Simulation summary

With ωB97M-V//ωB97X-D3(BJ), we obtain for the gas-phase reaction HfCpCl3 + Si(NH2)3 → HfCpCl2 + SiCl(NH2)3 (second reactant: a molecular model of a K centre, which is a threefold Si with an unpaired electron; surface modeled: silicon nitride) (remark: another of the model's groups binds in the highest saddle, which may lie too low) an Eckart κ(T) for the highest transition state at T = 100 °C of 1, an Eckart κ(T) for the highest transition state at T = 200 °C of 1, an Eckart κ(T) for the highest transition state at T = 300 °C of 1 and an Eckart κ(T) for the highest transition state at T = 400 °C of 1. Calculations on (cyclopentadienyl)tris(dimethylamido)hafnium adsorbed on a full inhibitor layer of (dimethylamino)trimethylsilane (bound by SiMe3(NMe2) + H* → SiC3H9* + C2H7N; 2.8 per nm²) on amorphous SiO2 with 4.1 OH per nm² (1.45 nm² cell) with HSE06-D3(BJ)//r²SCAN+rVV10 (remark: not checked against measurements; one patch of a glass that a learned potential made; the slab has a lower form) yield an E_ads of the molecule (negative = bound) of -0.68 eV. With r²SCAN+rVV10, we obtain for the reaction N-AlMe(OiPr)* + H → N-AlMe* + iPrOH (ligand's removal by a hydrogen atom; following N-H* + AlMe2(OiPr) → N-AlMe(OiPr)* + CH4; the grafted Al is bonded to one N and one NH2 of the surface) on AlN(10-10) passivated with NH2 on Al and H on N, one on each top-layer atom (0.93 nm² cell) a TS distance between the H and O atoms that become bonded of 1.18 angstrom, a d(Al–O) at the TS (bond cleaved) of 1.85 angstrom and a lower bound on the imaginary mode frequency at the first-order saddle point of 949 cm-1. With rev-vdW-DF2//r²SCAN+rVV10, we obtain for WF6 adsorbed on β-Si3N4(0001) with 6.0 F and 6.0 NH per nm² (coverage 0.67 per nm², intact) (remark: not checked against measurements) an adsorption energy, negative when adsorption is favourable of -0.26 eV. Calculations on the band of the Si-H stretch of SiH bonded to three Si (3 modes per cell) at the reacting site after the step BH3(g) → BH2* + H* (at two bonded surface atoms (bare Si and bare Si)) on otherwise H-covered Si(110) (1.3 nm² cell) with rev-vdW-DF2 (remark: the product may have lower forms) yield an intensity-weighted mean harmonic frequency of 2082 cm-1. With PBEsol + non-self-consistent spin-orbit coupling on rescaled r²SCAN geometries, we obtain for PtSi (platinum monosilicide) (Pnma) (remark: not checked against measurements) an area-normalized bulk ballistic conductance G_bal/A along [100] at 300 K of 0.451 ×10¹⁵ S/m². With B2GP-PLYP-D3(BJ)//ωB97X-D3(BJ), we obtain for the gas-phase ion-pair formation e⁻ + Hf(MeCp)(NMe2)3 → Hf(MeCp)(NMe2)2⁺ + NMe2⁻ + e⁻ (remark: not checked against measurements) a thermochemical threshold at 0 K of 8.63 eV. Calculations on an O atom (bonded to 3 In; 3.05 Å from the defect) at interstitial H (charge -1; as a hydroxyl; nearest metals In at 2.7 Å, In at 2.8 Å, In at 2.9 Å, In at 3.0 Å and In at 3.1 Å) in amorphous In2O3 with r2SCAN (remark: such values missed their lab check; a learned potential made the glass; it may ionize in a larger cell; metals trap two of the electrons, and in HSE06 such forms are almost never as stable as charge +1) yield a C_Q(¹⁷O) of 5.60 MHz and an asymmetry ηQ of the quadrupole coupling tensor of 0.16. Calculations on the reaction [C2H3O2]* + HfCl4 → Cl* + [C2H3O2]HfCl3* at a full inhibitor layer of acetic acid (bound by AcOH + OH* → C2H3O2* + H2O; 4.1 per nm²) on model native oxide of Mo: a-MoO3, 4.1 OH nm⁻² (1.46 nm² cell, gas at 10 Pa) with transition-state theory on rev-vdW-DF2//r²SCAN+rVV10 (remark: not checked against measurements; a lower path may exist; a structure isn't fully relaxed; from a constrained structure, not a true saddle; one patch of a glass that a learned potential made; other bonds change too; the reference layer relaxed to a lower form; with estimated vibrations) yield an Arrhenius activation energy for reaction from the adsorbed state (250 °C) of 0.79 eV, a log10[k(250 °C)/s⁻¹] for the adsorbed precursor state reacting of 5.5 and a log10(r_fwd / s⁻¹) per site at 250 °C, reverse reaction neglected of 1.5. Calculations on the aqueous conversion of [Cu(H3SiO4)(OH)(H2O)3] (square pyramidal, doublet, ligand bound by 1 O, protonated at O ×3) to [Cu(H2SiO4)(H2O)2] (square planar, doublet, ligand bound by 2 O, protonated at O ×2) (balanced by liquid water; ligand, in any protonation state: silicate) with ωB97M-V/SMD//B3LYP-D4 with no outer waters (remark: not checked against measurements) yield a ΔG° at 25 °C of 9.9 kJ mol⁻¹. Calculations on H interstitial in amorphous In-Ga-Zn-O (In:Ga:Zn = 3:1:2) (168-atom sample no. 3, Fermi level at the conduction band minimum, against ½H2) with HISS (remark: a learned potential made the glass; the activation energy is too high, to judge by measurements; corrected for the glass's own relaxation) yield a formation plus migration energy for long-range diffusion, from the lowest-energy site, charge state +1 of 0.50 eV. With r²SCAN with HSE06 band edges, we obtain for the point defect F_{i} in zinc-blende boron monophosphide (F-43m) (remark: a lower state may be missing) a (0/+) defect level above the top of the valence band of 1.13 eV, a donor ionization energy (0/+) of 0.83 eV, an acceptor ionization energy (-/0) of 1.71 eV and a (-/0) defect level below the bottom of the conduction band of 0.26 eV.